Calculated properties

compound; space group; case; method; remark; result; experimental value
BaSi2; P6/mmm; +1% uniaxial strain along [11-20], other dimensions held; HSE06; -; theoretical band gap Eg 0.00 eV; unstrained BaSi2 (orthorhombic BaSi2 type, Pnma): band gap = 1.3 eV (300 K, indirect)
ZrRh2Ag; P4/mmm; -; rev-vdW-DF2; -; formation energy from the elements -0.46 eV/atom; -
Ti2SiN; R3m; -; PBEsol+SOC; doubtful: it includes the strain energy of another functional's geometry; formation energy from the elements -1.36 eV/atom; -
Ti2LaSi2N; I4/mmm, No. 139; -; HISS; -; density of states within about 0.2 eV of the Fermi energy 0.523 states/eV per atom; -